Q: What does r2SCAN+rVV10 give for K₂ThO₃ (space group C2/c)?
A: The net spin moment is 0.00 μ_B/atom.

Task: estimate the r2SCAN+U result for ZnNi8Co3(PO4)8 (space group P1) (remark: the magnetic order is undecided).
Answer: net spin moment 0.06 μ_B/atom